RPBE//rev-vdW-DF2 gives the reaction Al(CH3)3* + MoO2Cl2* → Al(CH3)3Cl* + MoO2Cl* on Mo(111) (remark: only an estimate, as no saddle converged) a reaction barrier referenced to the separately adsorbed reactants of 2.54 eV. RPBE//rev-vdW-DF2 predicts that the reaction Ru(CH3)Cp(CO)2* + H* → Ru(CH3)(CO)2* + CpH* on Ru(0001) (remark: only an estimate, as no saddle converged) has a reaction barrier referenced to the separately adsorbed reactants of 1.00 eV.